Simulation summary

Q: What does r2SCAN give for LaMgPt2Al (I-4m2, No. 119)?
A: The per-atom electron population of the occupied La(5d) states is 2.1, the occupied La 5d band center relative to the Fermi level is -2.89 eV, the per-atom electron population of the occupied La(4f) states is 0.2, the occupied La 4f band center relative to the Fermi level is -2.35 eV, the per-atom electron population of the occupied Pt(5d) states is 9.1 and the occupied Pt 5d band center relative to the Fermi level is -3.67 eV.